DFT results

formula & system & theory & remark & result \\
\hline
unsupported 6-cation-layer (100) slab cleaved from ferroelectric o-Hf$_{0.5}$Zr$_{0.5}$O$_2$ (Pca21) & c-axis polar, Hf and Zr planes alternating, (1×2) cell, no adsorbates, 2 Ga substituted for Hf and 1 O vacancy in each 51 Å² cell, dopants in the cation layer just below the surface at the face of lower vacuum level before doping & PBEsol on r2SCAN+rVV10 geometries & not checked against measurements; the doped film is only metastable & ΔE$_{sol}$ per Ga, β-Ga$_2$O$_3$ → m-HfO$_2$ 0.426 eV per Ga; change in the vacuum-level step ΔE$_{vac}$ due to doping (high-E$_{vac}$ minus low-E$_{vac}$ surface, labeled before doping) -0.04 eV \\
a free-standing (10-10) film of 6 cation layers cut from wurtzite (P63mc) ZnO & 2×1 cell, bare, doped with 1 Ga for Zn and 1 N for O per 34 Å² cell, dopants in the outermost cation layer & r2SCAN on r2SCAN+rVV10 geometries & not checked against measurements & solution energy (taking up β-Ga2O3 and NH3 and giving off wurtzite ZnO and H2O) 0.773 eV per Ga; ΔE$_{vac}$(doped) − ΔE$_{vac}$(undoped) with ΔE$_{vac}$ taken as dopant-side face minus far face -0.34 eV \\